Calculated properties

Task: estimate the r2SCAN with hybrid band edges result for amorphous Ti0.7Ga0.3O1.35N0.34 on 4H-SiC (remark: a learned potential made the glass; this method failed a lab check: barrier for electrons).
Answer: conduction band discontinuity ΔE_c (positive if higher in Ti₀.₇Ga₀.₃O₁.₃₅N₀.₃₄) -0.404 eV